Compound; System; Functional; Remark; Result
Y adatom on freestanding monolayer 1T-SnS2; -; HSE06 hybrid DFT; "a carrier spreads over the cell; such sites, shapes and spins missed their lab check"; "total spin moment, charge state 0 1 Bohr magnetons; d(Y–S) to the nearest neighbour at q = 0 2.57 Å; z(Y) − z(outer atomic plane), charge state q = 0 0.96 Å; Bader (QTAIM) charge of the Y atom, q = 0 1.86 e"
Si dangling bond (backed by three O) with added OH near the interface of nitrided SiO2 on Si(001); within non-crystalline SiO2, 5.9 Å from interface no. 1; HSE06 hybrid DFT; one site in one model; total spin magnetization in charge state 0 0.00 Bohr magnetons
complex of one oxygen vacancy and 2 hydrogen atoms near the a-HfO2/a-InGaZnO4 interface; within non-crystalline InGaZnO4, 6.3 Å from interface no. 1; HSE06 hybrid DFT; "one site in one model; the passivant doesn't stay bonded at the defect"; "total spin magnetization in charge state +3 1 Bohr magnetons; largest atomic Hirshfeld spin population, on Ga, charge state +3 0.21 Bohr magnetons"
interstitial H near the interface of pseudomorphic Si on Si0.75Ge0.25(001); 8.2 Å from interface 1 inside Si0.75Ge0.25, charge-dependent bonding: 2 Si at +1, 1 Si at -1; HSE06 hybrid DFT; one site in one model; "total spin magnetization in charge state +1 0.00 Bohr magnetons; shortest interatomic distance from the H atom to a bonded neighbour, Si, charge state +1 1.597 Å; net atomic charge on the H atom from IAO population analysis, charge state +1 -0.14 e"
Si dangling bond (backed by one Ge, one O and one Si) with added O near the interface of HfO2/SiO2 on Si0.75Ge0.25(001) strained to Si; 0.6 Å into Si0.75Ge0.25 from interface 1 (top (001) face of Si0.75Ge0.25, in contact with SiO2); HSE06 hybrid DFT; "one site in one model; the passivant also bonds to other atoms; the defect moves or rebonds away from this site"; "total spin magnetization in charge state +1 0.00 Bohr magnetons; shortest interatomic distance from the O atom to a bonded neighbour, Si, charge state +1 1.59 Å; net atomic charge on the O atom from IAO population analysis, charge state +1 -0.85 e"
complex of one oxygen vacancy and 2 hydrogen atoms near the a-SiO2/a-InGaZnO4 interface; within non-crystalline SiO2, 0.3 Å from interface no. 1; HSE06 hybrid DFT; one site in one model; total spin magnetization in charge state +2 0.00 Bohr magnetons
near-interface O vacancy in the nitrided SiO2/4H-SiC system on the polar (0001) and (000-1) faces; in a-SiO2 at a distance of 4.6 Å from interface 1, where the 4H-SiC (0001) Si face meets nitrided SiO2, position coordinated to 2 Si; HSE06 hybrid DFT; one site in one model; "total spin magnetization in charge state -1 1 Bohr magnetons; smallest Si-Si interatomic distance across the vacant site (charge state -1) 2.95 Å; largest atomic Hirshfeld spin population, on Si, charge state -1 0.35 Bohr magnetons"
an O vacancy with added H near the interface of amorphous Al2O3 on amorphous InGaZnO4; 2.4 Å into the amorphous InGaZnO4 from interface 1; HSE06 hybrid DFT; one site in one model; "total spin magnetization in charge state +1 0.00 Bohr magnetons; shortest interatomic distance from the H atom to a bonded neighbour, Ga, charge state +1 1.641 Å; net atomic charge on the H atom from IAO population analysis, charge state +1 -0.25 e"
In on Bi's site in free-standing monolayer BiOCl; -; HSE06 hybrid DFT; such sites, shapes and spins missed their lab check; "total spin moment, charge state +2 0.0 Bohr magnetons; d(In–O) to the nearest neighbour at q = +2 2.14 Å; Bader (QTAIM) charge of the In atom, q = +2 1.87 e; total spin moment, charge state 0 0.0 Bohr magnetons; d(In–O) to the nearest neighbour at q = 0 2.22 Å; Bader (QTAIM) charge of the In atom, q = 0 1.92 e"
interstitial O near the a-HfO2/a-In3GaZn2O8 interface; 1.8 Å into the amorphous In3GaZn2O8 from interface 1, bonded to 1 Hf + 1 In + 1 O at charge +2, bonded to 2 Hf + 1 Zn at charge -2; HSE06 hybrid DFT; "one site in one model; its depth differs with its charge"; "total spin magnetization in charge state +1 1 Bohr magnetons; shortest interatomic distance from the O atom to a bonded neighbor, O, charge state +1 1.309 Å; net atomic charge on the O atom from IAO population analysis, charge state +1 -0.21 e; largest atomic Hirshfeld spin population, on O, charge state +1 0.49 Bohr magnetons"
O vacancy near the interface of monoclinic ZrO2(001) on amorphous SiO2; distance from interface 1 into m-ZrO2: 1.5 Å, site bonded to 3 zirconium atoms; HSE06 hybrid DFT; one site in one model; "total spin magnetization in charge state -2 0.00 Bohr magnetons; smallest Zr-Zr interatomic distance across the vacant site (charge state -2) 3.38 Å"
H_i in the interfacial region of Si4O5N2 on Si(001); 8.2 Å into Si from interface 2, 2 Si bonds at q = +1, 1 Si bonds at q = -1; HSE06 hybrid DFT; one site in one model; "total spin magnetization in charge state -1 0.00 Bohr magnetons; shortest interatomic distance from the H atom to a bonded neighbour, Si, charge state -1 1.674 Å; net atomic charge on the H atom from IAO population analysis, charge state -1 -0.24 e"
N vacancy close to the interface between SiO2 and the underlying Si3N4; 0.7 Å from interface 1 in a-Si3N4, coordinated by 3 Si; HSE06 hybrid DFT; "one site in one model; the defect moves or rebonds away from this site"; "total spin magnetization in charge state +1 0.00 Bohr magnetons; smallest Si-Si interatomic distance across the vacant site (charge state +1) 3.04 Å"
defect-free freestanding graphene with one Xe atom on it; transition-state structure for through-plane transport; rev-vdW-DF2 on r2SCAN+rVV10 geometries; "bonds of the sheet break open; the spin state depends on the k-mesh"; "total magnetic moment 0.00 Bohr magnetons; size of the largest atomic moment that opposes the main one (in its PAW sphere) 0.18 μB; size of the largest atomic moment (in its PAW sphere) 0.30 μB"
W_Mo in free-standing monolayer 2H-MoSe2; -; HSE06 hybrid DFT; such sites, shapes and spins missed their lab check; "total spin moment, charge state 0 0.0 Bohr magnetons; d(W–Se) to the nearest neighbour at q = 0 2.52 Å; Bader (QTAIM) charge of the W atom, q = 0 1.20 e"
O vacancy with added H and F near the interface of amorphous Al2O3 on bixbyite In2O3(001); site in bixbyite In2O3, depth 0.0 Å, origin at interface 1; HSE06 hybrid DFT; one site in one model; total spin magnetization in charge state 0 0.00 Bohr magnetons
one boron atom on defect-free free-standing hexagonal bilayer SiO2; at its deepest site; rev-vdW-DF2 on r2SCAN+rVV10 geometries; -; total magnetic moment 1 Bohr magnetons
Sn on Ga's site with added H near the interface of amorphous Al2O3 on amorphous InGa3Zn2O8; 6.3 Å into the amorphous InGa3Zn2O8 from interface 1; HSE06 hybrid DFT; one site in one model; "total spin magnetization in charge state +1 1 Bohr magnetons; largest atomic Hirshfeld spin population, on Sn, charge state +1 0.30 Bohr magnetons"
oxygen-vacancy–hydrogen complex near the interface of an amorphous Al2O3 film on amorphous InGaZn4O7; within non-crystalline Al2O3, 0.1 Å from interface no. 1; HSE06 hybrid DFT; "one site in one model; the passivant doesn't stay bonded at the defect; its depth differs with its charge"; "total spin magnetization in charge state +2 1 Bohr magnetons; shortest interatomic distance from the H atom to a bonded neighbour, O, charge state +2 0.980 Å; net atomic charge on the H atom from IAO population analysis, charge state +2 0.31 e; largest atomic Hirshfeld spin population, on Zn, charge state +2 0.28 Bohr magnetons"
an N vacancy with added 2 H near the interface of Si3N4 on Si(001); 0.1 Å into the Si from interface 1; HSE06 hybrid DFT; one site in one model; "total spin magnetization in charge state 0 1 Bohr magnetons; largest atomic Hirshfeld spin population, on Si, charge state 0 0.49 Bohr magnetons"
Si dangling bond (backed by two Si and one O) with added OH near the interface of HfO2/SiO2 on Si(001); 0.6 Å below the upper SiO2/Si(001) interface (interface 1), in the Si; HSE06 hybrid DFT; one site in one model; total spin magnetization in charge state 0 0.00 Bohr magnetons
an O vacancy with added H near the interface of amorphous HfO2 on amorphous InGa3Zn2O8; 2.0 Å into the amorphous HfO2 from interface 1; HSE06 hybrid DFT; one site in one model; "total spin magnetization in charge state +1 0.00 Bohr magnetons; shortest interatomic distance from the H atom to a bonded neighbour, Hf, charge state +1 2.106 Å; net atomic charge on the H atom from IAO population analysis, charge state +1 -0.31 e"
Ga vacancy near the interface of Al2O3 on GaN(0001); 6.1 Å deep in GaN from interface 1, the Ga-polar (0001) face of GaN in contact with Al2O3, 4-fold N coordinated; HSE06 hybrid DFT; "one site in one model; a broken-symmetry spin state"; "total spin magnetization in charge state +1 0.00 Bohr magnetons; smallest N-N interatomic distance across the vacant site (charge state +1) 3.49 Å; largest atomic Hirshfeld spin population, on N, charge state +1 0.76 Bohr magnetons"
SiO2 on Si0.75Ge0.25(001) strained to the silicon lattice; Si dangling bond (backed by two Si and one Ge, a model of the Pb1 centre) with added OH near the interface, d_int = 1.0 Å (in Si0.75Ge0.25, from interface #1); HSE06 hybrid DFT; one site in one model; total spin magnetization in charge state 0 0.00 Bohr magnetons